Relaxed structures from a DFT study of S substituting for Ti at the coincidence interface of C54 TiSi2(001) with N-terminated TiN(111)

They can include metastable forms and reference structures, such as a clean host or a free molecule. Learned potentials proposed many of the starting structures, and made any amorphous part.

A periodic cell (N76SSi80Ti96), relaxed in r2SCAN with the first 59 atoms held:
253
Lattice="11.873 4.1324 0 2.3153 12.3972 0 0.3063 0.0938 21.0042" pbc="T T T"
Ti 1.578 0.713 17.341
Ti 7.681 5.336 17.333
Ti 9.275 7.725 17.336
Ti 6.421 7.929 17.324
Ti 3.5 8.15 17.324
Ti 5.175 10.5 17.3
Ti 6.746 12.921 17.267
Ti 6.043 2.951 17.36
Ti 3.167 3.127 17.389
Ti 10.599 5.1 17.385
Ti 4.798 5.538 17.368
Ti 1.856 5.755 17.435
Ti 12.162 7.48 17.368
Ti 10.864 10.109 17.398
Ti 7.993 10.312 17.367
Ti 2.295 10.737 17.427
Ti 12.488 12.507 17.434
Ti 9.603 12.75 17.401
Ti 11.27 15.127 17.386
N 4.554 2.164 18.408
N 10.671 6.753 18.432
N 7.794 7.007 18.414
N 2.052 7.411 18.446
N 1.678 2.338 18.463
N 6.182 4.607 18.523
N 6.521 9.55 18.486
N 5.36 12.186 18.52
N 9.073 4.479 18.644
N 9.327 9.389 18.632
N 3.772 9.729 18.599
N 10.901 11.841 18.568
N 8.017 12.063 18.587
N 9.78 14.42 18.577
N 14.333 16.489 18.624
N 12.162 9.112 18.674
N 12.675 14.261 18.685
N 3.288 4.793 19.037
N 4.884 7.175 19.005
Ti 4.228 11.303 19.947
Si 6.691 12.444 19.869
Si 4.202 8.616 19.964
Ti 9.151 11.1 19.983
Si 9.044 5.598 20.117
Ti 6.818 7.095 20.14
Ti 11.35 15.359 20.13
Si 1.913 1.937 20.195
Ti 4.386 2.995 20.168
Si 6.701 4.378 20.225
Si 4.327 5.831 20.167
Ti 11.506 7.205 20.189
Si 9.211 8.439 20.199
Si 6.61 9.917 20.213
Si 9.079 14.273 20.209
Si 11.72 4.642 20.271
Ti 1.909 7.104 20.342
Si 11.635 9.757 20.302
Si 11.436 12.152 20.262
Si 13.279 13.705 20.264
Si 2.072 4.324 20.4
Ti 2.807 9.078 1.193
Ti 7.604 9.074 1.243
Si 7.573 11.826 1.189
Ti 5.259 13.264 1.161
Ti 5.246 5.013 1.296
Ti 9.995 4.965 1.28
Si 5.208 7.729 1.303
Si 9.986 10.448 1.329
Si 5.221 10.581 1.264
Si 2.776 11.79 1.269
Ti 9.959 13.216 1.26
Si 12.363 14.696 1.326
Si 0.565 2.282 1.405
Si 5.286 2.271 1.374
Si 2.904 3.607 1.393
Si 7.57 3.571 1.363
Si 2.944 6.343 1.357
Si 7.7 6.378 1.369
Si 9.954 7.668 1.379
Ti 12.414 9.103 1.453
Si 12.297 11.777 1.497
Si 7.697 10.509 3.332
Si 5.181 11.886 3.349
Ti 0.526 0.824 3.432
Si 2.912 2.213 3.414
Si 2.848 7.721 3.428
Ti 5.263 9.14 3.4
Si 2.918 10.503 3.402
Ti 7.594 13.217 3.405
Si 5.201 3.584 3.462
Si 9.952 3.589 3.477
Ti 2.882 4.987 3.511
Ti 7.62 4.971 3.511
Si 5.301 6.423 3.464
Si 10.039 6.368 3.47
Si 7.617 7.705 3.469
Si 12.338 7.688 3.535
Ti 10.039 9.09 3.481
Si 10.013 11.82 3.469
Ti 12.355 13.27 3.473
Si 9.991 14.632 3.469
Si 12.447 10.518 3.561
Ti 6.489 11.249 5.424
Si 4.089 1.632 5.525
Si 11.158 5.516 5.542
Si 1.869 8.639 5.511
Si 4.069 9.855 5.521
Si 8.847 9.862 5.541
Si 4.124 12.604 5.517
Si 8.808 12.564 5.545
Ti 1.677 2.879 5.624
Ti 6.419 2.985 5.645
Si 8.871 4.316 5.625
Si 4.115 4.372 5.641
Si 1.606 5.497 5.633
Si 6.359 5.659 5.639
Ti 4.093 7.171 5.636
Si 6.521 8.534 5.556
Si 11.249 8.53 5.648
Si 11.172 13.928 5.62
Ti 13.569 15.316 5.606
Ti 8.869 7.048 5.662
Ti 11.256 11.15 5.706
Si 1.743 7.23 7.407
Si 11.096 6.914 7.491
Si 6.193 12.67 7.465
Si 8.432 8.623 7.59
Si 6.445 10.046 7.632
Ti 4.054 11.264 7.64
Si 9.105 13.849 7.555
Si 11.286 4.216 7.731
Ti 6.425 7.125 7.718
Si 8.803 5.603 7.831
Si 3.874 6.026 7.817
Ti 8.855 11.117 7.816
Si 11.126 12.676 7.76
Ti 11.153 15.347 7.799
Si 4.46 3.587 7.918
Si 1.855 3.987 7.889
Si 6.688 4.5 7.907
Si 4.464 8.722 7.863
Si 13.454 14.064 7.899
Si 1.93 1.504 8.005
Si 11.501 10.373 8.334
S 7.746 12.975 8.967
Si 9.885 8.988 9.441
Si 8.117 7.034 9.563
Si 3.308 9.809 9.553
Ti 1.886 5.81 9.838
Ti 12.105 7.568 9.939
Si 5.794 8.18 9.895
Ti 6.072 2.891 10.008
Ti 3.15 3.053 10.015
Ti 10.456 5.088 9.968
Ti 4.968 5.487 9.962
Si 3.902 12.303 9.952
Ti 12.432 12.482 10.023
Si 7.959 10.442 10.24
Si 11.235 15.119 10.285
N 6.554 9.499 10.903
N 12.009 4.195 11.015
N 3.329 4.823 11.03
N 10.691 6.721 11.12
N 4.987 7.221 11.123
N 1.977 7.431 11.072
N 12.323 9.141 11.14
N 9.296 9.44 11.085
N 4.564 2.214 11.163
N 1.653 2.47 11.19
N 9.093 4.28 11.199
N 6.212 4.547 11.17
N 5.133 12.202 11.187
N 12.511 14.181 11.187
N 9.808 14.425 11.194
N 7.845 6.97 11.256
N 3.582 9.785 11.257
N 8.082 11.822 11.304
N 11.042 11.801 11.255
Ti 3.066 1.493 12.333
Ti 9.247 6.024 12.346
Ti 3.355 6.503 12.266
Ti 10.812 8.409 12.326
Ti 6.496 11.297 12.342
Ti 8.215 13.591 12.31
Ti 7.528 3.702 12.429
Ti 4.665 3.897 12.414
Ti 1.857 4.123 12.368
Ti 12.115 5.851 12.358
Ti 6.321 6.193 12.379
Ti 7.9 8.615 12.432
Ti 4.976 8.862 12.405
Ti 2.083 9.035 12.351
Ti 12.377 10.762 12.351
Ti 9.601 11.066 12.375
Ti 3.686 11.468 12.435
Ti 11.067 13.409 12.445
Ti 12.806 15.777 12.448
N 1.554 0.757 13.642
N 6.051 2.912 13.614
N 3.167 3.148 13.638
N 10.59 5.091 13.62
N 4.782 5.547 13.619
N 1.916 5.77 13.631
N 12.181 7.515 13.606
N 9.303 7.7 13.612
N 6.395 7.912 13.61
N 3.499 8.122 13.606
N 10.892 10.081 13.639
N 7.999 10.291 13.609
N 5.111 10.509 13.619
N 9.607 12.701 13.645
N 6.736 12.924 13.596
N 7.705 5.319 13.652
N 2.245 10.71 13.667
N 12.499 12.476 13.654
N 11.268 15.101 13.673
Ti 7.773 6.968 14.846
Ti 4.915 7.181 14.845
Ti 8.135 11.942 14.828
Ti 5.238 12.178 14.831
Ti 4.555 2.215 14.853
Ti 1.668 2.429 14.883
Ti 11.918 4.15 14.92
Ti 9.073 4.367 14.884
Ti 6.175 4.581 14.926
Ti 3.293 4.827 14.89
Ti 10.662 6.763 14.868
Ti 2.027 7.396 14.926
Ti 12.281 9.167 14.877
Ti 9.403 9.377 14.878
Ti 6.506 9.582 14.872
Ti 3.627 9.811 14.86
Ti 11.016 11.763 14.929
Ti 12.649 14.156 14.918
Ti 9.758 14.379 14.881
N 3.052 1.486 16.078
N 7.57 3.642 16.125
N 4.661 3.877 16.128
N 1.796 4.095 16.137
N 12.063 5.818 16.114
N 9.185 6.041 16.123
N 6.27 6.248 16.116
N 3.4 6.465 16.149
N 10.789 8.45 16.116
N 7.89 8.648 16.082
N 5.015 8.838 16.079
N 9.498 11.053 16.148
N 6.638 11.248 16.056
N 3.764 11.457 16.127
N 8.256 13.664 16.081
N 2.129 9.073 16.154
N 12.394 10.825 16.17
N 11.127 13.445 16.156
N 12.768 15.817 16.157

A periodic cell (N76SSi80Ti96), relaxed in r2SCAN with the first 59 atoms held:
253
Lattice="11.873 4.1324 0 2.3153 12.3972 0 0.3063 0.0938 21.0042" pbc="T T T"
Ti 1.578 0.713 17.341
Ti 7.681 5.336 17.333
Ti 9.275 7.725 17.336
Ti 6.421 7.929 17.324
Ti 3.5 8.15 17.324
Ti 5.175 10.5 17.3
Ti 6.746 12.921 17.267
Ti 6.043 2.951 17.36
Ti 3.167 3.127 17.389
Ti 10.599 5.1 17.385
Ti 4.798 5.538 17.368
Ti 1.856 5.755 17.435
Ti 12.162 7.48 17.368
Ti 10.864 10.109 17.398
Ti 7.993 10.312 17.367
Ti 2.295 10.737 17.427
Ti 12.488 12.507 17.434
Ti 9.603 12.75 17.401
Ti 11.27 15.127 17.386
N 4.554 2.164 18.408
N 10.671 6.753 18.432
N 7.794 7.007 18.414
N 2.052 7.411 18.446
N 1.678 2.338 18.463
N 6.182 4.607 18.523
N 6.521 9.55 18.486
N 5.36 12.186 18.52
N 9.073 4.479 18.644
N 9.327 9.389 18.632
N 3.772 9.729 18.599
N 10.901 11.841 18.568
N 8.017 12.063 18.587
N 9.78 14.42 18.577
N 14.333 16.489 18.624
N 12.162 9.112 18.674
N 12.675 14.261 18.685
N 3.288 4.793 19.037
N 4.884 7.175 19.005
Ti 4.228 11.303 19.947
Si 6.691 12.444 19.869
Si 4.202 8.616 19.964
Ti 9.151 11.1 19.983
Si 9.044 5.598 20.117
Ti 6.818 7.095 20.14
Ti 11.35 15.359 20.13
Si 1.913 1.937 20.195
Ti 4.386 2.995 20.168
Si 6.701 4.378 20.225
Si 4.327 5.831 20.167
Ti 11.506 7.205 20.189
Si 9.211 8.439 20.199
Si 6.61 9.917 20.213
Si 9.079 14.273 20.209
Si 11.72 4.642 20.271
Ti 1.909 7.104 20.342
Si 11.635 9.757 20.302
Si 11.436 12.152 20.262
Si 13.279 13.705 20.264
Si 2.072 4.324 20.4
Ti 2.797 9.08 1.19
Ti 7.595 9.076 1.238
Si 7.567 11.817 1.195
Ti 5.251 13.271 1.161
Ti 5.24 5.019 1.297
Ti 9.984 4.971 1.284
Si 5.199 7.735 1.3
Si 9.98 10.442 1.337
Si 5.206 10.582 1.254
Si 2.762 11.791 1.265
Ti 9.95 13.222 1.258
Si 12.35 14.695 1.328
Si 0.557 2.297 1.405
Si 5.279 2.28 1.373
Si 2.903 3.621 1.391
Si 7.561 3.573 1.366
Si 2.938 6.347 1.36
Si 7.695 6.38 1.373
Si 9.944 7.682 1.388
Ti 12.406 9.108 1.456
Si 12.288 11.779 1.497
Si 7.677 10.505 3.349
Si 5.154 11.902 3.332
Ti 0.478 0.834 3.423
Si 2.859 2.221 3.403
Si 2.82 7.733 3.428
Ti 5.239 9.154 3.396
Si 2.872 10.505 3.396
Ti 7.57 13.222 3.39
Si 5.185 3.595 3.463
Si 9.903 3.588 3.474
Ti 2.853 5 3.512
Ti 7.584 4.978 3.519
Si 5.28 6.436 3.468
Si 9.996 6.385 3.479
Si 7.595 7.717 3.472
Si 12.301 7.7 3.538
Ti 9.995 9.101 3.513
Si 9.963 11.829 3.46
Ti 12.306 13.268 3.48
Si 9.94 14.63 3.487
Si 12.41 10.518 3.563
Si 4.096 1.731 5.443
Ti 6.374 11.237 5.411
Si 11.106 5.529 5.534
Si 6.519 8.542 5.54
Si 1.814 8.644 5.515
Si 4.017 9.854 5.5
Si 8.725 12.408 5.549
Si 4.027 12.582 5.481
Ti 1.637 2.904 5.632
Si 8.832 4.328 5.628
Si 4.082 4.385 5.646
Si 1.571 5.519 5.641
Si 6.327 5.684 5.65
Ti 4.051 7.178 5.635
Si 8.774 9.928 5.647
Si 11.133 13.934 5.63
Ti 13.525 15.328 5.594
Ti 6.393 3.013 5.687
Ti 8.846 7.095 5.69
Si 11.22 8.56 5.685
Ti 11.226 11.165 5.687
Si 5.952 12.856 7.294
Si 1.816 7.231 7.406
Si 11.081 6.927 7.497
Si 9.08 13.7 7.494
Ti 3.989 11.273 7.628
Si 11.232 4.211 7.723
Ti 6.415 7.169 7.72
Si 8.466 8.668 7.737
Si 6.49 10.104 7.675
Si 11.176 12.631 7.75
Si 8.851 5.618 7.818
Si 3.905 6.034 7.823
Si 4.47 8.774 7.812
Ti 11.102 15.325 7.812
Si 4.481 3.607 7.918
Si 1.928 4.006 7.888
Si 6.704 4.54 7.931
Si 13.433 14.076 7.856
Si 1.689 1.529 8.069
Si 11.504 10.338 8.331
S 7.513 13.088 8.895
Si 9.536 9.723 9.524
Si 7.965 6.902 9.576
Si 3.263 9.75 9.552
Ti 1.889 5.793 9.834
Si 5.73 8.203 9.892
Si 7.404 10.761 9.861
Ti 12.568 12.543 9.916
Ti 9.676 12.592 9.942
Ti 6.07 2.866 9.95
Ti 3.192 3.055 10.023
Ti 10.464 5.104 9.96
Ti 4.994 5.476 9.964
Ti 12.2 7.469 9.989
Si 3.879 12.246 9.97
Si 11.301 15.116 10.272
N 6.534 9.509 10.892
N 12.011 4.178 11.037
N 3.341 4.816 11.035
N 10.72 6.725 11.109
N 4.987 7.215 11.133
N 2.005 7.412 11.094
N 12.333 9.109 11.112
N 9.825 14.359 11.14
N 4.575 2.23 11.201
N 1.68 2.461 11.193
N 9.108 4.267 11.203
N 6.223 4.535 11.177
N 9.44 9.339 11.227
N 8.124 11.84 11.199
N 11.031 11.794 11.183
N 5.154 12.191 11.171
N 12.537 14.182 11.199
N 7.853 6.95 11.262
N 3.601 9.785 11.259
Ti 3.07 1.472 12.332
Ti 3.364 6.499 12.259
Ti 10.837 8.392 12.31
Ti 12.348 10.79 12.301
Ti 8.211 13.624 12.346
Ti 7.534 3.663 12.406
Ti 4.671 3.899 12.417
Ti 1.868 4.125 12.389
Ti 12.125 5.823 12.386
Ti 9.264 6.008 12.352
Ti 6.334 6.197 12.391
Ti 7.94 8.629 12.369
Ti 4.986 8.858 12.413
Ti 2.102 9.034 12.353
Ti 9.551 11.011 12.394
Ti 6.563 11.288 12.354
Ti 3.715 11.451 12.447
Ti 12.828 15.785 12.45
Ti 11.097 13.399 12.476
N 1.573 0.748 13.648
N 6.059 2.913 13.625
N 3.177 3.144 13.641
N 10.6 5.084 13.628
N 7.71 5.296 13.637
N 4.785 5.546 13.617
N 1.913 5.771 13.617
N 12.2 7.501 13.621
N 9.309 7.693 13.604
N 6.413 7.911 13.597
N 3.507 8.119 13.607
N 10.911 10.074 13.642
N 8.013 10.294 13.594
N 5.137 10.511 13.616
N 12.502 12.464 13.643
N 9.613 12.696 13.642
N 6.743 12.921 13.61
N 2.256 10.702 13.668
N 11.276 15.095 13.671
Ti 7.774 6.963 14.846
Ti 4.918 7.179 14.844
Ti 8.146 11.948 14.838
Ti 5.245 12.177 14.837
Ti 4.559 2.216 14.852
Ti 1.678 2.429 14.887
Ti 11.93 4.143 14.917
Ti 9.082 4.363 14.882
Ti 6.181 4.58 14.921
Ti 3.305 4.824 14.902
Ti 10.673 6.754 14.87
Ti 2.027 7.391 14.909
Ti 12.289 9.153 14.89
Ti 9.407 9.368 14.871
Ti 6.519 9.571 14.861
Ti 3.639 9.808 14.868
Ti 11.017 11.76 14.928
Ti 12.655 14.148 14.916
Ti 9.768 14.373 14.891
N 3.06 1.482 16.082
N 7.576 3.642 16.125
N 4.666 3.876 16.13
N 1.8 4.095 16.139
N 12.069 5.814 16.117
N 9.188 6.038 16.121
N 6.273 6.247 16.115
N 3.4 6.466 16.15
N 10.79 8.448 16.115
N 7.893 8.643 16.082
N 5.021 8.838 16.079
N 9.501 11.047 16.15
N 6.643 11.242 16.056
N 3.769 11.454 16.129
N 8.259 13.663 16.084
N 2.135 9.069 16.154
N 12.395 10.822 16.169
N 11.131 13.443 16.157
N 12.773 15.813 16.157

A periodic cell (N76SSi80Ti96), relaxed in r2SCAN with the first 59 atoms held:
253
Lattice="11.873 4.1324 0 2.3153 12.3972 0 0.3063 0.0938 21.0042" pbc="T T T"
Ti 1.578 0.713 17.341
Ti 7.681 5.336 17.333
Ti 9.275 7.725 17.336
Ti 6.421 7.929 17.324
Ti 3.5 8.15 17.324
Ti 5.175 10.5 17.3
Ti 6.746 12.921 17.267
Ti 6.043 2.951 17.36
Ti 3.167 3.127 17.389
Ti 10.599 5.1 17.385
Ti 4.798 5.538 17.368
Ti 1.856 5.755 17.435
Ti 12.162 7.48 17.368
Ti 10.864 10.109 17.398
Ti 7.993 10.312 17.367
Ti 2.295 10.737 17.427
Ti 12.488 12.507 17.434
Ti 9.603 12.75 17.401
Ti 11.27 15.127 17.386
N 4.554 2.164 18.408
N 10.671 6.753 18.432
N 7.794 7.007 18.414
N 2.052 7.411 18.446
N 1.678 2.338 18.463
N 6.182 4.607 18.523
N 6.521 9.55 18.486
N 5.36 12.186 18.52
N 9.073 4.479 18.644
N 9.327 9.389 18.632
N 3.772 9.729 18.599
N 10.901 11.841 18.568
N 8.017 12.063 18.587
N 9.78 14.42 18.577
N 14.333 16.489 18.624
N 12.162 9.112 18.674
N 12.675 14.261 18.685
N 3.288 4.793 19.037
N 4.884 7.175 19.005
Ti 4.228 11.303 19.947
Si 6.691 12.444 19.869
Si 4.202 8.616 19.964
Ti 9.151 11.1 19.983
Si 9.044 5.598 20.117
Ti 6.818 7.095 20.14
Ti 11.35 15.359 20.13
Si 1.913 1.937 20.195
Ti 4.386 2.995 20.168
Si 6.701 4.378 20.225
Si 4.327 5.831 20.167
Ti 11.506 7.205 20.189
Si 9.211 8.439 20.199
Si 6.61 9.917 20.213
Si 9.079 14.273 20.209
Si 11.72 4.642 20.271
Ti 1.909 7.104 20.342
Si 11.635 9.757 20.302
Si 11.436 12.152 20.262
Si 13.279 13.705 20.264
Si 2.072 4.324 20.4
Ti 2.79 9.028 1.198
Ti 7.586 9.027 1.242
Si 7.558 11.777 1.201
Ti 5.238 13.216 1.175
Ti 9.981 4.909 1.283
Ti 5.227 4.955 1.292
Si 5.189 7.685 1.287
Si 5.204 10.533 1.265
Si 2.752 11.738 1.276
Ti 9.932 13.158 1.261
Si 12.347 14.628 1.348
Si 0.555 2.229 1.418
Si 5.272 2.216 1.378
Si 7.556 3.508 1.355
Si 2.885 3.558 1.392
Si 2.922 6.297 1.367
Si 7.692 6.326 1.355
Si 9.948 7.623 1.387
Si 9.984 10.395 1.351
Ti 12.397 9.054 1.467
Si 12.273 11.728 1.52
Si 7.666 10.451 3.343
Si 2.916 2.161 3.437
Si 5.293 6.343 3.422
Si 7.64 7.64 3.449
Ti 5.244 9.067 3.389
Si 2.904 10.42 3.427
Si 5.164 11.803 3.364
Ti 7.609 13.153 3.414
Ti 0.529 0.75 3.454
Si 5.209 3.526 3.477
Si 9.96 3.514 3.484
Ti 2.885 4.913 3.515
Ti 7.644 4.906 3.487
Si 10.067 6.306 3.471
Si 2.825 7.657 3.452
Ti 10.049 9.019 3.514
Si 9.984 11.751 3.485
Ti 12.363 13.191 3.535
Si 10.004 14.566 3.459
Si 12.377 7.612 3.552
Si 12.438 10.451 3.606
Si 11.134 5.397 5.55
Si 6.48 8.375 5.505
Si 4.026 9.672 5.546
Si 8.774 9.785 5.505
Ti 6.429 11.1 5.466
Si 6.279 13.657 5.475
Ti 6.417 2.807 5.603
Si 8.861 4.2 5.625
Si 4.157 4.341 5.623
Si 6.38 5.587 5.559
Ti 8.868 6.938 5.649
Ti 4.106 6.993 5.607
Si 4.08 12.46 5.565
Si 8.82 12.524 5.598
Ti 13.533 15.181 5.622
Ti 1.71 2.771 5.674
Si 1.736 5.537 5.703
Si 1.823 8.41 5.662
Si 11.29 8.409 5.655
Si 11.094 13.827 5.666
Ti 11.176 11.044 5.764
Si 4.14 2.621 7.447
Si 11.086 6.767 7.509
Si 8.447 8.54 7.542
Si 6.339 9.734 7.541
Si 6.745 4.304 7.601
Si 11.282 4.112 7.734
Ti 6.495 6.999 7.694
Ti 8.736 11.037 7.714
Ti 4.036 11.086 7.65
Si 12.97 11.376 7.722
Si 3.359 5.926 7.753
Si 6.386 12.195 7.817
Si 10.906 12.57 7.816
Si 8.691 13.828 7.809
Ti 11.129 15.223 7.83
Si 1.806 3.982 7.893
Si 8.76 5.519 7.871
Si 4.35 8.413 7.936
Si 13.431 13.968 7.895
Si 2.03 1.328 8.013
Si 11.293 9.572 8.004
S 5.238 5.207 8.88
Si 9.533 9.332 9.527
Si 8.209 7.089 9.56
Si 3.268 9.706 9.567
Si 7.363 10.853 9.826
Ti 10.491 5.132 9.934
Ti 1.833 5.82 9.908
Ti 12.076 7.61 9.922
Si 5.847 8.079 9.949
Si 3.906 12.25 9.927
Ti 6.057 3.101 10.043
Ti 3.126 3.176 10.002
Ti 12.477 12.626 9.978
Ti 9.597 12.724 9.991
Si 11.31 15.184 10.275
N 6.533 9.552 10.799
N 12.025 4.209 11.002
N 4.559 2.278 11.075
N 1.656 2.519 11.132
N 3.226 4.856 11.095
N 10.684 6.759 11.123
N 1.967 7.451 11.102
N 12.281 9.185 11.138
N 10.979 11.848 11.143
N 8.062 11.931 11.089
N 9.795 14.458 11.125
N 9.113 4.315 11.208
N 7.83 6.993 11.239
N 4.996 7.293 11.222
N 9.402 9.394 11.246
N 5.14 12.216 11.174
N 12.531 14.234 11.217
N 6.22 4.562 11.314
N 3.586 9.797 11.263
Ti 3.374 6.523 12.234
Ti 3.068 1.532 12.282
Ti 12.124 5.861 12.339
Ti 9.239 6.04 12.342
Ti 6.296 6.209 12.341
Ti 10.811 8.421 12.334
Ti 12.306 10.849 12.317
Ti 6.555 11.338 12.336
Ti 8.17 13.699 12.3
Ti 4.618 3.964 12.366
Ti 1.776 4.134 12.429
Ti 7.916 8.665 12.379
Ti 4.972 8.914 12.412
Ti 2.091 9.059 12.369
Ti 9.527 11.069 12.362
Ti 3.702 11.496 12.43
Ti 7.567 3.672 12.46
Ti 11.065 13.456 12.477
Ti 12.832 15.823 12.451
N 1.56 0.779 13.63
N 6.038 2.939 13.622
N 3.163 3.167 13.62
N 10.592 5.114 13.62
N 7.697 5.335 13.633
N 4.773 5.575 13.608
N 1.897 5.798 13.61
N 12.166 7.519 13.627
N 9.286 7.719 13.61
N 6.405 7.943 13.6
N 3.503 8.148 13.604
N 10.878 10.11 13.638
N 7.993 10.335 13.58
N 5.129 10.558 13.615
N 12.485 12.492 13.648
N 9.59 12.728 13.632
N 6.722 12.958 13.587
N 2.255 10.73 13.669
N 11.277 15.116 13.689
Ti 4.547 2.233 14.848
Ti 4.91 7.205 14.832
Ti 8.133 11.978 14.822
Ti 5.233 12.202 14.827
Ti 1.668 2.446 14.872
Ti 11.92 4.158 14.924
Ti 9.07 4.383 14.885
Ti 6.173 4.597 14.911
Ti 3.299 4.836 14.887
Ti 10.675 6.777 14.86
Ti 7.765 6.985 14.856
Ti 2.025 7.404 14.912
Ti 12.277 9.179 14.893
Ti 9.383 9.399 14.861
Ti 6.513 9.603 14.866
Ti 3.634 9.833 14.867
Ti 11.012 11.775 14.937
Ti 12.637 14.168 14.904
Ti 9.758 14.383 14.897
N 3.054 1.496 16.08
N 7.568 3.652 16.123
N 4.66 3.885 16.124
N 1.793 4.104 16.133
N 12.063 5.825 16.116
N 9.186 6.049 16.119
N 6.266 6.255 16.113
N 3.398 6.473 16.144
N 10.78 8.463 16.113
N 7.887 8.656 16.082
N 5.017 8.847 16.075
N 9.493 11.063 16.145
N 6.638 11.262 16.052
N 3.765 11.467 16.128
N 8.25 13.674 16.081
N 2.131 9.079 16.151
N 12.391 10.834 16.168
N 11.127 13.451 16.16
N 12.771 15.821 16.161
